We ran r2SCAN+rVV10 + harmonic transition-state theory on rescaled r2SCAN geometries and vibrations on diffusion of interstitial bromine in palladium (Pd) (#225) (remark: not checked against measurements; run without spin, though r2SCAN would give the crystal moments; the small cell strains the interstitial, raising its energy; the small cell strains the saddle, raising its energy; the barrier differs much at the rougher settings that chose the path; most of the impurity would be trapped at vacancies, so a measured diffusivity would be lower) and found that its log10 of the diffusivity in m²/s (100 °C) is -12.0, its log10 of the diffusivity in m²/s (400 °C) is -9.2, its log10 of the diffusivity in m²/s (800 °C) is -7.9, its activation energy of diffusion (Arrhenius slope at 400 °C) is 0.46 eV and its log10 of the diffusion prefactor D0 in m²/s (400 °C) is -5.8.